Computed values

## Si on Zn's site near the interface of amorphous Al2O3 on ZnO(11-20), at a depth of 2.4 Å in the ZnO from interface 1
HISS results
remark: one site in one model; shallow levels aren't counted
stable charge across the gap of ZnO: 2 e

## CH3 on the hfac-covered Ir(111) surface (1.9 hfac nm⁻²), 1.61 nm² cell, hfac: hexafluoroacetylacetonate
RPBE//rev-vdW-DF2 results
remark: the same calculation in rev-vdW-DF2 missed its lab check on clean surfaces
adsorption energy (negative if bound): -1.30 eV

## amorphous In-Ga-Zn oxide (In:Ga:Zn = 1:2:1), O atom (bonded to 1 In and 2 Ga; 3.25 Å from the defect) at an O vacancy holding two H (charge +2; as one H on metal and a hydroxyl; the missing O was bonded to 2 Ga and 1 Zn; nearest metals Ga at 1.7 Å, Zn at 2.1 Å, Ga at 2.9 Å, Ga at 3.1 Å and Zn at 3.3 Å)
HSE06 on r2SCAN geometries results
remark: such values missed their lab check; a learned potential made the glass; includes a lasting rearrangement of the glass
quadrupole coupling C_Q of ¹⁷O: 5.17 MHz

## O-modified Ru(0001) (1.3 O nm⁻² added to the bare surface), recoil ejection of RuO from the surface, RuO with its shared ligands kicked outward normal to the surface, its Ru bonded to 9 surface Ru atoms and its O atoms making 2 bonds to surface Ru, Ru 1.09 Å under the uppermost atom, 0.76 nm², 0 K, one run at 10.3 eV recoil, fragment being the kicked atoms carrying any ligands that held on, minus any that split away
r2SCAN molecular dynamics results
rise of the departing fragment (at 167.72 fs): 3.50 Å

## cubic diamond (C), Mg–O complex (Mg(C)–O(C)), lowest formation energy configuration for each q
HSE06 results
remark: the spin is unsure
transition level above the valence band top at a hydrostatic volume change of -1.5% (0/-1): 2.196 eV
transition level above the valence band top at a hydrostatic volume change of +1.5% (0/-1): 2.172 eV
transition level above the valence band top at -2% biaxial strain in the (001) plane in the most favourable orientation (0/-1): 2.002 eV
transition level above the valence band top at -1% strain under uniaxial stress along [110] in the most favourable orientation (0/-1): 2.153 eV

## rutile GeO2, N–N complex (N(O)–N(O)), charge 0, spin 1, about C2h symmetry, nucleus: O with 3 Ge at 1.86 to 1.91 Å, 2.89 Å from the atom with the most spin, mean of 4 alike
DD-PBE0 on HSE06 geometries results
isotropic ¹⁷O hyperfine coupling a: 1.38 MHz
axial ¹⁷O hyperfine coupling b (A∥ = a + 2b): 0.15 MHz
quadrupole coupling eQVzz/h of ¹⁷O: 7.83 MHz
net spin on the atom (in its Voronoi cell): -0.004 electrons

## zinc-blende InP in F-43m, N interstitial, dopant-favourable growth limit, μ_N − μ_N(elemental) = -1.03 eV
r2SCAN+rVV10 with HSE06 band edges results
remark: a lower state may be missing; not checked against measurements
formation energy with Fermi level at valence band top (charge +2): 2.93 eV
formation energy with Fermi level at valence band top (charge -1): 4.99 eV

## gaseous S(NHMe)(NEtMe)⁻, doublet, in loosely held pieces, anion of: (ethylmethylamido)(methylamido)sulfur
ωB97X-D3(BJ) results
remark: the ion is at best metastable
Hirshfeld charge on the S atom: -0.51 e
Hirshfeld spin population on the S atom: 0.00

## β-Ga2O3 in C2/m, Fe on Ga's site next to Li on Ga's site, charge -2, spin 5/2, on the Ga site with 6 O at a mean 2.00 Å and the Ga site with 6 O at a mean 2.00 Å, about C1 symmetry, nucleus: Ga with 4 O at 1.79 to 1.88 Å, 3.23 Å from the atom with the most spin
DD-PBE0 on HSE06 geometries results
quadrupole coupling eQVzz/h of ⁶⁹Ga: -23.5 MHz
net spin on the atom (in its Voronoi cell): 0.011 electrons

## an extra W atom in amorphous Ta2N, relaxed from the largest voids, mean over sites
r2SCAN results
remark: this method missed its lab check; a learned potential made the glass; the glass settled further at some sites; a lower path may be missing; an estimate, as the glass settled further at some sites; single hops understate the barrier to diffusion
solution energy at the easiest hop's saddle (against bulk W): 2.82 eV

## W/o-Hf0.5Zr0.5O2/W stack in short circuit ((001)-oriented Pca2_1 film, (110)-oriented metal), 8 cation planes thick, ordered alloy, bcc W strained to fit the film, abrupt single-domain model, polarization counted from cubic fluorite, with 1/2 O added and 1/2 H added for each outermost cation at its top interface, polarized toward the top interface
LDA on r2SCAN+rVV10 geometries results
remark: not checked against measurements
out-of-plane electric field in the film (negative if it opposes the polarization): 1.0 MV/cm

## Ru2Al3 in I4/mmm, Rh dopant on a Ru site, element-rich limits at μ_i = μ_i(pure element) or where a vacancy formation energy reaches zero, other compounds neglected
r2SCAN results
remark: not checked against measurements
solution energy (Ru-rich, Rh from bulk Rh): -0.80 eV
solution energy (Al-rich, Rh from bulk Rh): -2.72 eV